Simulation summary

ScB2C2 (Pbam) by DFT (r2SCAN) -> calculated density 3.26 g/cc, signed distance to the hull of all other phases (positive above) 4 meV per atom, cohesive energy of the solid 6.87 eV/atom, Fermi-level density of states 0.18 per eV per atom; vs experimental value: density 3.35 g/cm³ (from unit cell)
Ba4La6Si6O25 (Pm, monoclinic) by DFT (r2SCAN) -> calculated density 5.12 g/cc, signed distance to the hull of all other phases (positive above) 37 meV per atom, cohesive energy of the solid 6.63 eV/atom
K2Ag7Cd8 (P-3, trigonal) by DFT (PBEsol) -> calculated density 6.54 g/cc, signed distance to the hull of all other phases (positive above) 43 meV per atom, Fermi-level density of states 0.45 per eV per atom
digallium tritelluride (P4_2/mnm, tetragonal) by r2SCAN+rVV10 -> calculated density 5.44 g/cc, cohesive energy of the solid 3.06 eV/atom; vs experimental value: Ga2Te3 (F-43m): cohesive energy 3.04 eV per atom (heats of formation); Ga2Te3 (sphalerite, F-43m): density 5.75 g/cm³
La3Fe4Si2B2I (I-4m2, tetragonal) by DFT (r2SCAN) -> calculated density 6.11 g/cc, signed distance to the hull of all other phases (positive above) 178 meV per atom, cohesive energy of the solid 4.93 eV/atom, Fermi-level density of states 0.63 per eV per atom
LaBe3H9 (C222_1, orthorhombic) by DFT (r2SCAN) -> calculated density 2.10 g/cc, signed distance to the hull of all other phases (positive above) 67 meV per atom, cohesive energy of the solid 3.01 eV/atom
SrAl2C2 (I4/mmm, tetragonal) by DFT (r2SCAN) -> calculated density 3.79 g/cc, signed distance to the hull of all other phases (positive above) 33 meV per atom, cohesive energy of the solid 5.03 eV/atom
AcRhSi3 (C2/m, monoclinic) by DFT (r2SCAN) -> calculated density 7.26 g/cc, signed distance to the hull of all other phases (positive above) 66 meV per atom, cohesive energy of the solid 5.31 eV/atom, Fermi-level density of states 0.30 per eV per atom
Y3GaS6 (Cmc21) by DFT (r2SCAN) -> calculated density 3.83 g/cc, signed distance to the hull of all other phases (positive above) -8 meV per atom, cohesive energy of the solid 5.31 eV/atom
Sc6GeS5 (P6_322, hexagonal) by DFT (PBEsol) -> calculated density 3.92 g/cc, signed distance to the hull of all other phases (positive above) 16 meV per atom, Fermi-level density of states 0.38 per eV per atom
Pt2AgHg2 (R-3m) by DFT (PBEsol) -> calculated density 16.92 g/cc, Fermi-level density of states 0.49 per eV per atom
Cu3ZnTi24Se48I (Pm, monoclinic) by r2SCAN+rVV10 -> calculated density 4.78 g/cc, signed distance to the hull of all other phases (positive above) 32 meV per atom, cohesive energy of the solid 4.62 eV/atom, Fermi-level density of states 0.37 per eV per atom
gallium(II) selenide (C2/m, monoclinic) by r2SCAN+rVV10 -> calculated density 5.00 g/cc, signed distance to the hull of all other phases (positive above) 17 meV per atom, cohesive energy of the solid 3.53 eV/atom; vs experimental value: GaSe (hexagonal, P63/mmc): density 5.03 g/cm³
ScSbO4 (P-42_1m, tetragonal) by r2SCAN+rVV10 -> calculated density 5.45 g/cc, signed distance to the hull of all other phases (positive above) 9 meV per atom, cohesive energy of the solid 5.68 eV/atom
YCu31O48 (R3, rhombohedral) by r2SCAN+U -> calculated density 6.09 g/cc, signed distance to the hull of all other phases (positive above) 205 meV per atom
Ga13Sb12Se13 (P3) by r2SCAN+D4 -> calculated density 4.97 g/cc, signed distance to the hull of all other phases (positive above) 45 meV per atom